Calculated properties

LaBa₂AsO₆ in Fm3̄m by DFT-r2SCAN -> conduction-band effective mass 0.61 m₀
C6H6Cl2KNO3S in P21/c by r²SCAN+rVV10 -> conduction-band effective mass 3.50 m₀
zinc indium selenide in P3m1 by r²SCAN+rVV10 -> conduction-band effective mass 0.10 m₀
ZrLa₃Cs₃Se₈ in R3̄m by r²SCAN+rVV10 -> conduction-band effective mass 0.74 m₀
Sr₃B₂S₆ in C2/c by DFT-r2SCAN -> conduction-band effective mass 1.80 m₀
MoSc₃Na₄O₈ in R3̄m by r²SCAN+U -> conduction-band effective mass 1.60 m₀
Mo₄AlTe₄Se₄ in F4̄3m by DFT-r2SCAN -> conduction-band effective mass 9.00 m₀
CsCdMnCl5 in C2/c by r²SCAN+U+rVV10 -> conduction-band effective mass 0.61 m₀
V₃OF₁₁ in P1̄ by r²SCAN+U+rVV10 -> conduction-band effective mass 17.00 m₀
PbHg2Cl6 in P-1 by r²SCAN+rVV10 -> conduction-band effective mass 1.10 m₀
C₂₀H₂₆O₁₆Zn₂ in P1̄ by r²SCAN+rVV10 -> conduction-band effective mass 4.30 m₀
PrCrO4Cl in C2/m by DFT-r2SCAN -> conduction-band effective mass 2.80 m₀
ordered Mg₀.₅Hg₀.₅S in I4̄2d by DFT-r2SCAN -> conduction-band effective mass 0.23 m₀
CaZn₂Br₆·6H₂O in C2/m by r²SCAN+rVV10 -> conduction-band effective mass 0.40 m₀
CrCoTlF₆ in Cm by r²SCAN+U -> conduction-band effective mass 2.30 m₀
Mn₂Ba₂RbF₁₁ in I4/mmm by r²SCAN+U -> conduction-band effective mass 6.10 m₀
germania in I4̄m2 by DFT-r2SCAN -> conduction-band effective mass 0.52 m₀
potassium hydroxide in P2₁/c by DFT-r2SCAN -> conduction-band effective mass 0.47 m₀
VScBa₂O₆ in Fm3̄m by DFT-r2SCAN -> conduction-band effective mass 1.00 m₀
C2H3CuO2 in P21/m by r²SCAN+rVV10 -> conduction-band effective mass 1.20 m₀
Cr₂BiCsO₈ in P3̄ by DFT-r2SCAN -> conduction-band effective mass 2.90 m₀
C₁₈H₁₈N₈NiO₂ in P1̄ by r²SCAN+rVV10 -> conduction-band effective mass 10.00 m₀
Ag4Ni3Sb2O10 in C2/m by r²SCAN+U -> conduction-band effective mass 0.44 m₀
SnURb₂Se₄ in P2/m by r²SCAN+rVV10 -> conduction-band effective mass 7.80 m₀